Within r²SCAN+rVV10, In₃AsTeSe₂ (Cm, No. 8) is found to have an electron band mass of 0.12 m₀.
Ir₃Pt (R-3m, No. 166) was studied in r2SCAN, where its mean atomic volume equals 14.5 Å³/atom.